Calculated properties

amorphous InGaZnO4 (cooled at 3 K/ps), interstitial H (charge 0; as H on metal; nearest metals Zn at 1.8 Å, Ga at 2.1 Å, Ga at 2.4 Å, Ga at 2.6 Å and Ga at 3.3 Å) by HSE06 on r2SCAN geometries (remark: not checked against measurements; a learned potential made the glass; the structure isn't a minimum in HSE06; this form is never the stable one in HSE06) -> square root of the second central moment of the full EPR spectrum due to In, Ga and H hyperfine interactions 19.2 mT, rms width of the whole ESR spectrum from In, Ga and H hyperfine coupling with the dominant nucleus omitted 5.2 mT, participation ratio P of the spin distribution (~170-atom cell, whole cell = 1) 0.032